crystal; space group; method; result
MoYSr₂O₆; C2/m, No. 12; r²SCAN+U; elastic stiffness constant C46 -7.6 GPa
CaRhSb; Pnma; r2SCAN; "Rh 4d orbital occupancy per atom 8.7; occupied Rh 4d band center relative to the Fermi level -2.18 eV; Sb 5s orbital occupancy per atom 1.6; occupied Sb 5s band center relative to the Fermi level -9.92 eV; Sb 5p orbital occupancy per atom 3.9; occupied Sb 5p band center relative to the Fermi level -3.32 eV"
SnNpLi₂Br₈; P-1, No. 2; r²SCAN+rVV10; "density-of-states mass of conduction electrons 13 m_0; conduction band effective density of states N_c at room temperature 1.2e+21 cm^-3; energy difference from the first conduction band to the next with the same spin 0.00 eV; opposite-spin CB edge relative to the overall CB minimum 0.61 eV; hole effective mass 1.2 m_0; hole DOS effective mass 1.2 m_0"
HgAs2; P-3m1; r²SCAN+rVV10; electron band mass 0.20 m_0